Simulation summary

Calculations on a Va_K (q = 0) center (6-fold site) in K2SnSe3 (No. 2) (36-atom cell, from the pure elements) with r2SCAN+rVV10 (remark: doubtful: it includes the strain energy of another functional's geometry) yield a formation energy of 3.97 eV.

With DFT-HSE06, we obtain for Zn substituting for In (site 2 of 2) in In7AlAs8 (I-4m2) (1 in 14) (remark: doubtful: it includes the strain energy of another functional's geometry) an energy of substitution of 0.84 eV.

Calculations on Pd2Ge3 (No. 62) with optB88-vdW (remark: doubtful: it includes the strain energy of another functional's geometry) yield an E_f of -0.22 eV per atom.

Calculations on Zn3S2Te(10-10) surface (No. 186) (3.4 Å film) with optPBE-vdW yield an ionization potential (IP) of 4.97 eV.

With DFT-PBEsol, we obtain for a Sc_Ti center in C11b Ti2Pd (1 in 18) an energy of substitution of 0.14 eV.

With PET-OMat-S (machine-learned potential), we obtain for Ba3HfZr2P6 (C2/m) a Voigt–Reuss–Hill shear modulus of 43.82 GPa, an aggregate Young's modulus Y (VRH) of 109.4 GPa, a largest normal-mode wavenumber at the simulation cell's Brillouin-zone center of 307.5 cm^-1, an excess enthalpy over a mechanical mixture of R-3m BaZrP2 and R-3m BaHfP2 of 0.205 meV per atom, a Voigt-Reuss-Hill Poisson ratio ν_VRH of 0.249 and a longitudinal wave velocity of the polycrystalline aggregate of 4.966 km s⁻¹.

With MS-B86bl, we obtain for BiSb11Te12 (No. 12) (far pair) (remark: doubtful: it includes the strain energy of another functional's geometry) an E_int of the pair (< 0 for attraction) of 0.001 eV.

Calculations on Rh2ZnPdBi8 (No. 139) with optB88-vdW yield an E_f of 0.03 eV per atom.

Calculations on ordered Mg0.5Cd0.5S0.75Te0.25(11-20) surface (No. 160) (8.4 Å film) with DFT-r2SCAN yield a conduction band minimum below the vacuum level of 3.77 eV.

Calculations on the (010) surface of Ba3Mg2As4 (C2/m) (6.8 Å film) with DFT-HSE06 (remark: doubtful: it includes the strain energy of another functional's geometry) yield an E_surf of 0.77 J/m².

Calculations on TlHfS2Cl(1 0 0) surface (No. 11) (16.0 Å film) with DFT-PBEsol yield a conduction band minimum below the vacuum level of 4.24 eV.

Calculations on LaSeO3F(0 0 1) surface (No. 11) (13.4 Å film) with DFT-PBEsol yield a conduction band minimum below the vacuum level of 1.55 eV.